First-principles data

amorphous HfO2 with 6.7 OH groups/nm², surface O atom (bonded to 2 Hf, and to C of the adsorbate; 2.2 Å below the adsorbate-free surface's top heavy atom) beside intact adsorbed CH2, 0.84 nm⁻² coverage by r2SCAN+rVV10 (remark: one small patch, and a learned potential made the glass; at best metastable, as a reacted form is lower; a bond of the surface opens) -> shortest bond length O-Hf 2.13 Å, longest bond length O-Hf 2.16 Å, bond length O-C (to the adsorbate) 1.44 Å